When TaFe2Ni2Zn (P-4m2) (2 + 2 superlattice) is calculated with DFT-LDA (remark: doubtful), the shear modulus (Hill average) is 98.63 GPa, the Young's modulus (Hill average) is 261.7 GPa, the magnetocrystalline anisotropy (positive for an easy axis) is 0.015 meV/atom, the magnetocrystalline anisotropy per volume (positive for an easy axis) is 0.212 MJ/m³, the orbital moment of the most magnetic element is 0.029 μB and the Poisson's ratio (Hill average) is 0.327.
We ran DFT (r2SCAN) on Cs₂Zn₂AsP (P-6m2, hexagonal) (1 + 1 superlattice) and found that its volume is 29.5 Å³ per atom.
We ran HSE06+D3 on a two-dimensional structure of Ca₂In₂S₅ (two layers, parallel, S over a deeper S) and found that its electron affinity is 4.45 eV.
When CsKCeI₅Br (Cm, monoclinic) (2 + 2 superlattice) is calculated with DFT (PBEsol), the energy of formation is -1.58 eV per atom.
When Sc₂Rh₄Ni₂BC (P4/mmm, tetragonal) (2 + 2 superlattice) is calculated with DFT (PBEsol), the volume is 12.7 Å³ per atom.
When Ag₂SnAsSe₄ (P1, triclinic) is calculated with hybrid DFT (HSE06), the calculated band gap is 0.00 eV.
We ran GAM on CrHfCN (Pmma, orthorhombic) (2 + 2 superlattice) and found that its density of states within about 0.4 eV of the Fermi level is 0.377 states/eV per atom, its spin polarisation near the Fermi level is 54.97 % and its largest spin moment on one atom is 2.890 μB.
When Pt2B (P63/mmc) is calculated with DFT-LDA, the volume is 12.4 Å³ per atom.
We ran MACE-MPA-0 (machine-learned potential) on Co₈NiPd (Pmmm, orthorhombic) (1 + 1 superlattice) and found that its volume is 11.5 Å³ per atom.
We ran DFT (r2SCAN) on Hf6Ge2N (P-31m) and found that its density is 11.58 g/cm³, its mean distance to the nearest neighbour is 2.397 Å, its lattice constant a is 6.151 Å, its lattice constant c is 5.385 Å and its mean distance from Hf to its 3 nearest neighbours is 2.517 Å.
When V2FeRu (Pmma) (4 + 4 superlattice) is calculated with DFT (PBEsol), the mean distance from Fe to its 8 nearest neighbours is 2.480 Å.
When MgAuB4 (P6/mmm) (1 + 1 superlattice) is calculated with DFT (PBEsol) (remark: doubtful: the cell is unstable against strain in DFT), the elastic constant C11 is 294.0 GPa, the elastic constant C12 is 213.9 GPa, the elastic constant C13 is 92.78 GPa, the elastic constant C33 is 228.4 GPa and the elastic constant C44 is -91.86 GPa.
When CdSSe₂ (C2/m, monoclinic) is calculated with DFT (r2SCAN), the energy of formation is -0.09 eV per atom.
When NbMoB₄ (P6/mmm, hexagonal) (1 + 1 superlattice) is calculated with WC, the calculated band gap is 0.00 eV.
We ran vdW-DF2 on Mg₂PdCu₃ (R-3m, rhombohedral) (remark: doubtful: it includes the strain energy of another functional's geometry) and found that its energy of formation is -0.27 eV per atom.
We ran PET-OMAD-S (machine-learned potential) on HfScRu (Pmma, orthorhombic) (2 + 2 superlattice) and found that its energy of formation is -0.44 eV per atom.